Calculated properties

When CuBa2Ge3 (No. 69) is calculated with r²SCAN, the D(E) averaged from about 0.4 eV below to about 0.4 eV above EF is 0.300 states/eV per atom.
When Hf2Ta2SSe7 (P3m1) is calculated with HISS, the D(E) averaged from about 0.4 eV below to about 0.4 eV above EF is 0.290 states/eV per atom.
We ran TM on ZnAu3 (No. 166) and found that its D(E) averaged from about 0.4 eV below to about 0.4 eV above EF is 0.275 states/eV per atom.
When SnSi7GeC (No. 8) is calculated with GGA-PBEsol, the D(E) averaged from about 0.4 eV below to about 0.4 eV above EF is 0.117 states/eV per atom, the GH is 54.04 GPa, the aggregate Young's modulus Y (VRH) is 135.8 GPa, the highest phonon frequency at q = 0 for the cell used in the calculation is 694.4 cm-1, the mixing energy relative to SnSi8C and SnGe8C in the Cm structure is -10.68 meV/atom and the νH is 0.257.
When a calcium substitutional on yttrium (Ca_Y) (next to 12 Si) in RhY2Si3 (No. 194) (1 in 8) is calculated with GGA-PBEsol, the D(E) averaged from about 0.4 eV below to about 0.4 eV above EF is 0.335 states/eV per atom.
When Au substituting for Ru in Ti3MoRu2 (P4/mmm) (1 in 8) is calculated with r²SCAN+rVV10, the D(E) averaged from about 0.4 eV below to about 0.4 eV above EF is 0.634 states/eV per atom.
We ran r²SCAN on a bismuth substitutional on tin (Bi_Sn) in SnTi3 (No. 221) (1 in 8) and found that its D(E) averaged from about 0.4 eV below to about 0.4 eV above EF is 1.345 states/eV per atom.
When NiZn2Al6 (P31m) is calculated with GGA-PBEsol, the D(E) averaged from about 0.4 eV below to about 0.4 eV above EF is 0.313 states/eV per atom.